Computed values

At the MACE-MPA-0 (machine-learned potential) level, a neutral carbon-on-nitrogen antisite defect (C_{N}) in CsNC (Amm2) (36-atom cell, from the pure elements) shows a defect formation energy of 3.7 eV.

At the MACE-MPA-0+D3(BJ) (machine-learned potential) level, a neutral missing tellurium atom (v_{Te}) (site 2 of 2) in indium(II) telluride (R3m) (under +1.2% of biaxial strain in the (0001) plane, 28-atom cell, In-rich) shows a defect formation energy of 1.4 eV.

At the PW91 level, the neutral carbon self-interstitial (C_{i}) in ordered Sn0.2Si0.8C (R3m) (30-atom cell, from the pure elements) (remark: doubtful: it includes the strain energy of another functional's geometry) shows a defect formation energy of 5.2 eV.

According to PET-OMAD-S (machine-learned potential), a neutral missing zirconium atom (v_{Zr}) in OsZr (Pm-3m) (32-atom cell, Zr-rich) has a defect formation energy of 4.5 eV.

According to PBEsol, a neutral missing indium atom (v_{In}) in ordered Sc0.5Al0.25In0.25N (Pmm2) (under -1.6% of biaxial strain in the (001) plane (on the ordered crystal's own axes), 32-atom cell, from the pure elements) has a defect formation energy of 4.4 eV.

According to MACE-MPA-0 (machine-learned potential), neutral oxygen in an interstitial position (O_{i}) in ordered In0.75Ga0.25P (P-43m) (32-atom cell, from the pure elements) has a defect formation energy of -1.6 eV.

According to r2SCAN, a neutral lattice vacancy (v_{Fe}) in bcc elemental iron (32-atom cell, from the pure elements) has a defect formation energy of 2.0 eV. In the lab, Fe (Im-3m) shows a vacancy formation energy of 154 kJ/mol.

At the PBEsol level, a neutral missing sulfur atom (v_{S}) in sodium lutetium sulfide (R-3m) (28-atom cell, from the pure elements) (remark: doubtful: it includes the strain energy of another functional's geometry) shows a defect formation energy of 4.8 eV.

According to PW91, a neutral O interstitial in BaSr2Ti3O9 (P4/mmm) (30-atom cell, from the pure elements) (remark: doubtful: it includes the strain energy of another functional's geometry) has a defect formation energy of 4.6 eV.

According to PBEsol, a neutral Al vacancy (next to 8 Al, 3 Ti and 1 W) in TiWAl6 (C2/m) (24-atom cell, from the pure elements) has a defect formation energy of 2.2 eV.

According to vdW-DF-cx, the neutral oxygen self-interstitial (O_{i}) in B-type scandium sesquioxide (30-atom cell, O-rich) (remark: doubtful: it includes the strain energy of another functional's geometry) has a defect formation energy of 0.9 eV.

According to LDA, a neutral missing boron atom (v_{B}) in AlB2N3 (Cm) (36-atom cell, from the pure elements) (remark: doubtful: it includes the strain energy of another functional's geometry) has a defect formation energy of 9.0 eV.